DFT results

## rhombohedral RaHf(BO3)2 (R-3c)
r²SCAN results
mean Bader effective charge QB of Ra: 1.72 e
mean Bader effective charge QB of Hf: 2.80 e
mean Bader effective charge QB of B: 2.42 e
mean Bader effective charge QB of O: -1.56 e

## tetragonal PdCu2Zn (P4/mmm)
r²SCAN results
palladium 4d occupation number per atom: 9.5
palladium 4d band centre (filled states only, Fermi level at zero): -3.47 eV
copper 3d occupation number per atom: 9.8
copper 3d band centre (filled states only, Fermi level at zero): -2.93 eV
zinc 3d occupation number per atom: 10
zinc 3d band centre (filled states only, Fermi level at zero): -7.57 eV

## orthorhombic ordered Hf0.5Zr2.5In (Pbam)
r²SCAN results
interband imaginary permittivity ε″ at 0.5 eV: 63
interband imaginary permittivity ε″ at 0.75 eV: 64
interband imaginary permittivity ε″ at 1 eV: 51
interband imaginary permittivity ε″ at 1.25 eV: 40
interband imaginary permittivity ε″ at 1.5 eV: 30
interband imaginary permittivity ε″ at 2 eV: 21

## cubic ordered TiTa0.5Nb0.5 (F-43m)
r²SCAN results
E_form: 0.04 eV/atom

## MgZn2-type HoRe2
r²SCAN results
remark: metallic, and in good metals electrons carry most of the heat
K/G: 3.89
P-wave velocity VP: 4.26 km s⁻¹
S-wave velocity VS: 1.87 km s⁻¹
average acoustic velocity: 2.11 km s⁻¹
Debye characteristic temperature: 238 K
κ_min: 0.64 W m⁻¹ K⁻¹

## KCu5V3O13 (P-1)
r2SCAN+U results
principal component of the electric field gradient at the potassium site: -0.86 ×10²¹ V/m²
EFG asymmetry (K): 0.42
absolute value of eQV_zz/h at the potassium nucleus: 1.26 MHz
maximum potassium nuclear quadrupole resonance (NQR) frequency: 0.649 MHz

## tetragonal Ca5AgZn2 (I4/mcm)
r²SCAN results
number of electrons per f.u. not assigned to any atom: 0.03

## monoclinic lithium hexafluorovanadate(III) (C2/c)
r2SCAN+U results
shortest Li–F distance: 1.83 Å
shortest V–F distance: 1.91 Å

## tetragonal Y2Cu2Au (P4/mbm)
r²SCAN results
hyperbolic window width: 0.00 eV
average interband ε₂ between 800 and 2500 nm: 34

## HfTaMn (Imma)
r²SCAN results
Bader volume averaged over Hf sites: 15.7 Å³
Bader volume averaged over Ta sites: 19.8 Å³
Bader volume averaged over Mn sites: 16.5 Å³

## monoclinic La4Ag3In2 (C2/m)
r²SCAN results
C44: 22.0 GPa
C55: 9.4 GPa
C66: 19.4 GPa
C15: -1.7 GPa
C25: -5.7 GPa
C35: -5.0 GPa

## hexagonal CaCu6Sb4 (P-6)
r²SCAN results
E_form: -0.10 eV/atom